DFT results

With GGA-PBEsol, we obtain for In$_2$LiNaO$_4$ (I$\bar{4}$) (remark: doubtful: the cell and its end members may not have kept one structure) a mixing enthalpy with respect to I$\bar{4}$2d NaInO$_2$ and I$\bar{4}$2d LiInO$_2$ of 19.80 meV per atom.